Calculated properties

Q: What does DFT (r2SCAN) give for nitrogen impurity at the CSL Σ5 (210)[001] symmetric tilt boundary in fcc iridium (one solute atom per 0.83 nm²) (remark: this method missed its lab check)?
A: The lowest segregation energy, referenced to an interstitial site in bulk Ir (negative values favour segregation) is -1.22 eV.